Calculated properties

Formula	System	Method	Remark	net Ir atom uptake per ALD cycle at 100 °C [atoms/nm²]
thermal ALD of Ir on Ir(111) from Ir(CH2CHCH2)3, then N2O	doses: 10 Pa for 2 s then 100 Pa for 10 s, with 5 s purges	a mean-field microkinetic model on optB88-vdW//rev-vdW-DF2 (worse than guessing on published processes)	this model missed its lab check; the precursor already loosens a ligand as it lands; the model has no sink for the precursor's carbon, so any that stays limits growth; no growth of Ir, with solid C favoured; that may be false, as this functional puts deposition too far uphill; not yet steady	0.038